Computed values

Task: estimate the r2SCAN result for Bi1 N3 Ti3 (No. 129) (no spin).
Answer: density 6.80 g/cm^3, E_coh 5.88 eV per atom and total density of states (TDOS) at EF 0.334 per eV per atom

Task: estimate the r2SCAN+rVV10 result for O6 Sb1 Sc1 Ti1 (No. 163).
Answer: density 5.06 g/cm^3, decomposition energy (negative if stable) 57 meV atom⁻¹ and E_coh 6.04 eV per atom